Compound  Space group  Case  Method  Remark  Work function [eV]
MgRuGa  -  (100) surface slab, about 10 Å thick (on the ordered crystal's own axes), with Al for the outermost Ga  N12  -  4.00
VCo₃  -  (0001) surface slab, about 14 Å thick, with Ru for the outermost Co  r2SCAN  -  5.29
Sc₂NiAs  -  (010) surface slab, about 9 Å thick (on the ordered crystal's own axes), with Pd for the outermost Ni  r2SCAN  -  4.03
(11-20)-oriented Ag₂Cu₇ surface  P-31m  9.1 Å film  r2SCAN  -  4.49
Pd3Au2In2Sn  R3m  (11-20) surface, 6.6 Å film  GAM  -  4.36
(010)-oriented Mg₆InGa₅ surface  C2/m  12.9 Å film  LDA  -  3.70
(11-20)-oriented CoPt₂Cu surface  R-3m  13.4 Å film  PBEsol  -  4.87
manganese dioxide  -  (001) surface slab, about 10 Å thick, with Se for the outermost O  HSEsol  doubtful: this k-mesh is coarse for a metal  5.77
(100)-oriented RuCo₂CuAl₄ surface  I4/mmm  9.8 Å film  r2SCAN+rVV10  -  5.01
Sr₃Ca₄  -  (101) surface slab, about 9 Å thick ({710} on the underlying cubic axes), with Y for the outermost Ca  r2SCAN  -  2.72
(100)-oriented Ti₄Co surface  I4/m  3.5 Å film  r2SCAN  -  3.63
(101)-oriented Mg₂Sc₂Ir₄B surface  I4/mmm  18.7 Å film  HSE12s  -  4.10
Ba₃Al₂Sn₂  -  (100) surface slab, about 11 Å thick  HSE06  -  3.25
(10-10)-oriented hexagonal palladium monotelluride surface  -  10.8 Å film  HSE03  -  4.92
CaP3  -  (110) film, about 11 Å thick, with Sb for the outermost P  r2SCAN  -  4.45
CaAg3Ga3  P21/m  (010) surface, 8.7 Å film  r2SCAN  -  3.86